| compound | theory | remark | result |
|---|---|---|---|
| Na(110) in contact with WC-terminated W₂C(110) (ζ-Fe2N type) | r2SCAN+rVV10 | - | W_sep 1.58 J m-2; metal–substrate work of adhesion Wa (not exceeding 2σ_metal) 0.53 J m-2; contact angle θ 0 °; metal–substrate distance 1.69 Å |
| Pd(111) in contact with Zr-terminated CaZrO₃(010) (orthorhombic perovskite type) | r2SCAN+rVV10 | this method failed a lab check: a work of adhesion's change between two substrates | W_sep 1.56 J m-2; metal–substrate work of adhesion Wa (not exceeding 2σ_metal) 1.56 J m-2; contact angle θ 100 ° |